With r2SCAN with HSE06 band edges, we obtain for a Ca-on-Al antisite defect (Ca_Al) in β-Ca3Al2N4 (remark: further charges may be stable) a 0–0 transition energy for electron capture starting from charge state 0 of 2.60 eV, a reorganization energy for electron capture by the q = 0 defect of 0.79 eV, a ⟨ħω⟩ (e⁻ capture, initial q = 0) of 60 meV, a lower limit on the Huang–Rhys factor for electron capture by a center of charge 0 of 13.0, a classical barrier height Eb for radiationless electron capture at defect charge 0 of 1.05 eV and a PL band maximum ħω_max for radiative capture of a CBM electron in charge state 0 of 1.82 eV.
With r2SCAN with HSE06 band edges, we obtain for a vacant Pb site (Va_Pb) in pre-perovskite PTO (remark: further charges may be stable) a 0–0 transition energy for electron capture starting from charge state +1 of 2.66 eV, a reorganization energy for electron capture by the q = +1 defect of 1.13 eV, a ⟨ħω⟩ (e⁻ capture, initial q = +1) of 82 meV, a lower limit on the Huang–Rhys factor for electron capture by a center of charge +1 of 13.8, a classical barrier height Eb for radiationless electron capture at defect charge +1 of 0.52 eV and a PL band maximum ħω_max for radiative capture of a CBM electron in charge state +1 of 1.53 eV.
Calculations on a vacant O site (Va_O) in trigonal Ge1 In1 O3 (P-31m) with r2SCAN with HSE06 band edges yield a 0–0 transition energy for electron capture starting from charge state +1 of 1.50 eV, a reorganization energy for electron capture by the q = +1 defect of 0.82 eV, a ⟨ħω⟩ (e⁻ capture, initial q = +1) of 44 meV, a lower limit on the Huang–Rhys factor for electron capture by a center of charge +1 of 18.7, a classical barrier height Eb for radiationless electron capture at defect charge +1 of 0.14 eV and a PL band maximum ħω_max for radiative capture of a CBM electron in charge state +1 of 0.68 eV.
Calculations on Si on the As site (Si_As) in rhombohedral barium orthoarsenate (Ba3(AsO4)2) (R-3m) with r2SCAN with HSE06 band edges (remark: further charges may be stable) yield a 0–0 transition energy for electron capture starting from charge state 0 of 4.71 eV, a reorganization energy for electron capture by the q = 0 defect of 1.11 eV, a ⟨ħω⟩ (e⁻ capture, initial q = 0) of 53 meV, a lower limit on the Huang–Rhys factor for electron capture by a center of charge 0 of 21.1, a classical barrier height Eb for radiationless electron capture at defect charge 0 of 2.92 eV and a PL band maximum ħω_max for radiative capture of a CBM electron in charge state 0 of 3.60 eV.